When La2O3 (P-3m1) is measured, the electronic permittivity is 4 (from refractive index squared). La2O3 [#191] (starting from the P321 structure) was studied in GGA-PBE, where its lowest optical phonon at the zone centre (negative if imaginary) equals 61.72 cm⁻¹ and its mean electronic relative permittivity equals 3.674.

Within SevenNet-l3i5 (machine-learned potential), ZnCd2MgO4 [#156] is found to have a lowest optical phonon at the zone centre (negative if imaginary) of 44.49 cm⁻¹.

ordered Si0.3Ge0.7 [#160] was studied in GFN1-xTB (tight binding), where its lowest optical phonon at the zone centre (negative if imaginary) equals 40.80 cm⁻¹.

Within Stillinger-Weber (force field), Zn3CdSeTe3 [#156] (at 3 GPa) is found to have a lowest optical phonon at the zone centre (negative if imaginary) of 41.75 cm⁻¹.

Nd2Se3 [#164] was studied in SevenNet-0 (machine-learned potential), where its lowest optical phonon at the zone centre (negative if imaginary) equals 62.61 cm⁻¹.

Within Stillinger-Weber (force field), HgZnSTe [#25] (applied [100]–[001] shear of +1.5%) is found to have a lowest optical phonon at the zone centre (negative if imaginary) of 83.50 cm⁻¹.

TaBiPb2O6 [#123] was studied in MACE-MPA-0 (machine-learned potential), where its lowest optical phonon at the zone centre (negative if imaginary) equals -248.5 cm⁻¹.

Within GGA-PBEsol, L10 FeNi is found to have a lowest optical phonon at the zone centre (negative if imaginary) of 212.5 cm⁻¹.

Zn2HgSeTe2 [#156] (biaxially strained by +3% in the (10-10) plane) was studied in PET-OMAD-S (machine-learned potential), where its lowest optical phonon at the zone centre (negative if imaginary) equals 28.28 cm⁻¹.

A sheet of HfSe2 (uniaxial strain of +2.4% in the sheet plane, transverse to the shortest primitive vector, no Poisson relaxation) was studied in MACE-MPA-0 (machine-learned potential), where its lowest optical phonon at the zone centre (negative if imaginary) equals 103.3 cm⁻¹.

Within GGA-PBE, NbHfSi2O8 [#119] is found to have a lowest optical phonon at the zone centre (negative if imaginary) of 147.2 cm⁻¹.

A sheet of NbS2 was studied in GGA-PBEsol, where its lowest optical phonon at the zone centre (negative if imaginary) equals 226.9 cm⁻¹.